Formula  Symmetry  Theory  Result
potassium zirconium sulfide K2ZrS3  Cmcm, No. 63  r2SCAN with spin–orbit coupling  SOC-induced valence-band spin splitting 0.00 meV; valence-band linear Rashba/Dresselhaus spin-splitting coefficient 0.00 eV Å; conduction band spin-splitting energy 0.00 meV; spin-splitting parameter α of the conduction band 0.00 eV Å
K2Ag2GeSe4  Fddd, No. 70  r2SCAN+rVV10  computed min. direct gap 1.53 eV
ordered Zn3In0.25Ga1.75  R-3m, No. 166  DFT-r2SCAN  Ga 4s electron count per atom (filled states) 1.5; occupied Ga 4s band center relative to the Fermi level -6.05 eV; Ga 4p electron count per atom (filled states) 2.7; occupied Ga 4p band center relative to the Fermi level -3.95 eV
rubidium lithium zinc fluoride Rb3LiZn2F9  P-3m1, No. 164  DFT-r2SCAN  magnetic moment at the Zn site 0.16 Bohr magnetons
NiRh4Pt3 intermetallic  I4/mmm, No. 139  DFT-r2SCAN  magnetic moment at the Ni site 1.12 Bohr magnetons; magnetic moment at the Rh site 0.55 Bohr magnetons
Nd(NO3)3·6H2O  P-1  r2SCAN+rVV10  E(VB) − E(VB−1) 0.00 eV
K2RuOF4  Pbam, No. 55  DFT-r2SCAN  V_zz at the K nucleus 1.49 ×10²¹ V/m²; asymmetry parameter of the electric field gradient at K 0.80; K quadrupolar coupling magnitude 2.18 MHz; highest zero-field quadrupole resonance frequency of the K nuclei 1.20 MHz; V_zz at the Ru nucleus 1.85 ×10²¹ V/m²; asymmetry parameter of the electric field gradient at Ru 0.33
Zr3Fe2Pd  P4/mmm  DFT-r2SCAN  ħω_p 3.61 eV; rms Fermi velocity ⟨v_F²⟩^(1/2) 3.84 ×10⁵ m/s; ρλ 16.4 ×10⁻¹⁶ Ω m²; lowest plasma frequency ω_p 1.80 eV; largest principal value of ω_p 4.24 eV; resistivity–mean free path product along the best axis 12.0 ×10⁻¹⁶ Ω m²
bismuth titanium vanadium oxide Bi6TiV2O16  C2, No. 5  DFT-r2SCAN  Bi 6s electron count per atom (filled states) 1.8; occupied Bi 6s band center relative to the valence band maximum -7.97 eV; Bi 6p electron count per atom (filled states) 1.3; occupied Bi 6p band center relative to the valence band maximum -3.38 eV; Ti 3d electron count per atom (filled states) 1.9; occupied Ti 3d band center relative to the valence band maximum -3.40 eV
cadmium bismuth antimonide CdBiSb  C2, No. 5  r2SCAN+rVV10  Im ε_inter at ħω = 3 eV 17; Im ε_inter at ħω = 5 eV 3.8
Cu3MnO6  Cmmm  r2SCAN+U  bulk modulus 184 GPa
CaRu2Ga3 intermetallic  Cmcm, No. 63  DFT-r2SCAN  minimum Ru–Ga interatomic distance 2.47 Å; minimum Ca–Ga interatomic distance 3.00 Å
Ti2PtGa intermetallic  P4/mmm, No. 123  DFT-r2SCAN  Im ε_inter at ħω = 0.5 eV 81; Im ε_inter at ħω = 0.75 eV 48; Im ε_inter at ħω = 1 eV 33; Im ε_inter at ħω = 1.25 eV 27; Im ε_inter at ħω = 1.5 eV 22; Im ε_inter at ħω = 2 eV 17
sodium platinum hydride Na2PtH2  I4/mmm, No. 139  DFT-r2SCAN  minimum Pt–H interatomic distance 1.66 Å; minimum Na–H interatomic distance 2.34 Å
VIr  Cmmm  DFT-r2SCAN  E_form -0.6 eV atom⁻¹
Cd2SiF8  C2/m, No. 12  DFT-r2SCAN  electron band mass 0.53 m₀